In₄SbSe₃ in I4/mmm, biaxial ε∥ = +0.5%, (001) plane by PET-OMAD-S (machine-learned potential) -> volume 25.2 Å³ per atom
Hg₃ZnTe₄ in Pc by MACE-MPA-0 (machine-learned potential) -> transverse speed of sound in a polycrystal 1.473 km/s, elastic Debye temperature 149.9 K
HfTiMoCo in P4mm by PBEsol+DMFT -> largest lasting moment of a d shell in the paramagnet 0.259 μB, largest instantaneous moment of a d shell 1.750 μB, mass enhancement of the quasiparticles 1.289
Sr₃Al₃Ge₂TaO₁₄ in P321 by PBEsol -> calculated smallest direct gap 4.139 eV
Pb2CdBeSe4 in P3m1 by PET-OMat-S (machine-learned potential) -> volume 30.5 Å³ per atom
KTlIn2Cl4 in P2/m by PBEsol (remark: without LO-TO splitting) -> top optical phonon 152 cm⁻¹
CdPb₄Te₅ in I4/mmm by HSEsol -> calculated smallest direct gap 1.277 eV, hole mass (harmonic mean over directions) 0.157 m_e
W₄Mo₃ in I4/mmm, -1% [110] uniaxial strain by EAM (force field) -> energy relative to the unstrained cell 1.808 meV/atom, uniaxial stress, positive in tension -3.646 GPa